DFT results

BaMnP2Se8 in P-3, (10-10) surface, 10.5 Å film by EV93 -> largest spin moment on one atom 3.198 μB
TiNiAl5 in #123, Zn dopant on a Ni site (Zn_Ni), 1 in 4 by HISS -> density of states within about 0.4 eV of the Fermi level 0.361 states/eV per atom
Ta4CuGa in P4/mcc, Ti substituting for Ta, 1 in 16 by HSE06 -> substitution energy -0.07 eV
MnPt4Ni5 in #83, neutral Ni vacancy (V_Ni) (next to 2 Mn, 4 Ni and 6 Pt), 30-atom cell by optPBE-vdW -> density of states within about 0.4 eV of the Fermi level 1.390 states/eV per atom, spin polarisation near the Fermi level -10.37 %, net spin moment of the cell 19.89 μB, largest spin moment on one atom 3.362 μB
Sn5Ge2Si5 in #6, Pb dopant on a Sn site (Pb_Sn) (next to 1 Ge and 3 Sn), 1 in 10 by r2SCAN+SOC -> density of states within about 0.4 eV of the Fermi level 0.107 states/eV per atom
Mg2Pb5Se7 in P-1, neutral Se vacancy (site 4 of 4), 28-atom cell by HSE06 -> theoretical widest gap near the Fermi level 0.647 eV, theoretical gap between filled and empty levels 0.647 eV
Sr2CaAs2O8 in #166 by r2SCAN -> formation energy -2.52 eV per atom
MnAuO3 in P21/m by HSE06 (remark: not the ground state) -> magnetic moment 0.80 μB per atom
Co2P2O7(010) in #14, 9.7 Å film by HSE06 (remark: not the ground state) -> surface energy 0.54 J/m²
SrLa2P in #8, neutral Sr vacancy (V_Sr), 36-atom cell by r2SCAN -> density of states within about 0.4 eV of the Fermi level 1.226 states/eV per atom
Sr2PbO4-type Mn2GeO4 by r2SCAN (remark: not the ground state) -> largest spin moment on one atom 4.349 μB
Ca2Zn3Ga4Sn in #115 by PBEsol -> density of states within about 0.4 eV of the Fermi level 0.255 states/eV per atom
O3-CoO2, isolated sheet, 1 layer by rVV10 -> density of states within about 0.2 eV of the Fermi level 0.739 states/eV per atom, spin polarisation near the Fermi level -86.38 %, largest spin moment on one atom 0.730 μB
FePt4Ni3 in #99 by PBEsol+DMFT -> largest lasting moment of a d shell in the paramagnet 2.795 μB, largest instantaneous moment of a d shell 2.965 μB
MgLaPt in P4/nmm, (100) surface, 4.2 Å film by PBEsol -> density of states within about 0.2 eV of the Fermi level 0.733 states/eV per atom
CsRu2AsP in #63 by PBEsol -> volume 22.9 Å³ per atom
MgSc2Sn in #123, neutral Sc-on-Sn antisite defect (Sc_Sn), 32-atom cell, from the pure elements by PBEsol -> formation energy 2.61 eV
zircon-type ScVO4 in I41/amd, Ir substituting for Sc, 1 in 6 by r2SCAN -> substitution energy 10.12 eV
Y2NiGe, slab model of the (010) surface, about 8 Å thick (on the ordered crystal's own axes), with Fe for the outermost Ni by PBEsol -> magnetic moment 0.18 μB per atom
Mn4CuS8(001) in #216, 4.6 Å film by r2SCAN (remark: not the ground state) -> density of states within about 0.2 eV of the Fermi level 0.290 states/eV per atom, spin polarisation near the Fermi level 99.58 %, largest spin moment on one atom 3.468 μB
Zr3SeTe5 in #156, neutral Zr vacancy (V_Zr) (site 3 of 3), 36-atom cell by rVV10 -> mean outward shift of the defect site's first shell of neighbours -0.054 Å, largest shift of a host atom 0.095 Å
InGa6AsSb6 in #1, neutral Ga vacancy (V_Ga) (site 3 of 6), 42-atom cell by HSE06 -> theoretical gap between filled and empty levels 0.000 eV
Ta5Mo2, slab model of the (0001) surface, about 13 Å thick ({111} on the underlying cubic axes), with V for the outermost Ta by HSE06 -> theoretical band gap 0.00 eV
LaYGa2Al2 in P-3m1 by rMS-RPBEl (remark: doubtful: it includes the strain energy of another functional's geometry) -> formation energy -0.61 eV per atom